Computed values

1. amorphous InGaO_x (In/Ga = 1/1), O atom (neighbours Ga at 1.87 Å (which has 4 O), Ga at 1.99 Å (5 O), In at 2.06 Å (4 O); 3.91 Å from the defect) at an O vacancy (charge 0; the missing O was bonded to 3 Ga; nearest metals Ga at 1.4 Å, Ga at 1.9 Å, Ga at 2.3 Å, In at 3.4 Å and Ga at 3.7 Å), 1 eV broadening, energies calibrated against the measured ZnO peak: r2SCAN with half a core hole (remark: such values missed their lab check; a learned potential made the glass) O K-edge NEXAFS peak position (5th of 5) 544.2 eV
2. amorphous InZnO_x (In/Zn = 2/1), O atom (neighbours Zn at 1.92 Å (which has 4 O), In at 2.05 Å (5 O), In at 2.12 Å (5 O); 2.5 Å from the defect) at an O vacancy (charge +2; the missing O was bonded to 3 In and 1 Zn; nearest metals In at 2.3 Å, In at 2.5 Å, In at 2.6 Å, In at 2.8 Å and Zn at 2.9 Å), 1 eV broadening, energies calibrated against the measured ZnO peak: r2SCAN with a full core hole (remark: such values missed their lab check; a learned potential made the glass; includes a lasting rearrangement of the glass) O K-edge NEXAFS peak position (5th of 5) 545.7 eV
3. amorphous InGaO_x (In/Ga = 3/1), O atom (neighbours In at 2.17 Å (which has 5 O), In at 2.19 Å (5 O), In at 2.26 Å (4 O), In at 2.32 Å (5 O); 2.41 Å from the defect) at an O vacancy (charge 0; the missing O was bonded to 3 In; nearest metals In at 1.6 Å, In at 1.8 Å, In at 2.3 Å, Ga at 3.6 Å and In at 3.8 Å), 1 eV broadening, energies calibrated against the measured ZnO peak: r2SCAN with a full core hole (remark: such values missed their lab check; a learned potential made the glass) O K-edge NEXAFS peak position (5th of 5) 545.6 eV
4. amorphous GaZnO_x (Ga/Zn = 1/5), O atom (neighbours Zn at 1.85 Å (which has 3 O), Zn at 1.94 Å (4 O), Zn at 1.95 Å (4 O)), pristine, quenched model 1, 1 eV broadening, energies calibrated against the measured ZnO peak: r2SCAN with a full core hole (remark: such values missed their lab check; a learned potential made the glass) O K-edge NEXAFS peak position (5th of 5) 547.1 eV
5. amorphous In-Ga-Zn-O (In:Ga:Zn = 4:2:3), O atom (neighbours Ga at 1.83 Å (which has 4 O), Zn at 2.00 Å (4 O), In at 2.11 Å (5 O); 2.72 Å from the defect) at an O vacancy (charge 0; the missing O was bonded to 2 In and 2 Zn; nearest metals Zn at 1.8 Å, In at 1.9 Å, Zn at 2.1 Å, In at 2.4 Å and Ga at 3.4 Å), 1 eV broadening, energies calibrated against the measured ZnO peak: r2SCAN with a full core hole (remark: such values missed their lab check; a learned potential made the glass) O K-edge NEXAFS peak position (5th of 5) 547.4 eV
6. amorphous InGaO_x (In/Ga = 1/2), O atom (neighbours Ga at 1.85 Å (which has 5 O), Ga at 1.98 Å (5 O), In at 2.23 Å (6 O)), pristine, quenched model 7, 1 eV broadening, energies calibrated against the measured ZnO peak: LAK with a full core hole on r2SCAN geometries (remark: such values missed their lab check; a learned potential made the glass) O K-edge NEXAFS peak position (5th of 5) 546.5 eV
7. amorphous InGaZnO$_{4}$ cooled from the melt at 3 K/ps, O atom (neighbours Ga at 1.91 Å (which has 5 O), In at 2.07 Å (5 O), In at 2.12 Å (5 O); 2.42 Å from the defect) at an O vacancy (charge +2; the missing O was bonded to 3 In and 1 Zn; nearest metals In at 2.2 Å, In at 2.3 Å, In at 2.6 Å, Zn at 2.7 Å and Ga at 3.1 Å), 1 eV broadening, energies calibrated against the measured ZnO peak: LAK with a full core hole on r2SCAN geometries (remark: such values missed their lab check; a learned potential made the glass) O K-edge NEXAFS peak position (5th of 5) 547.1 eV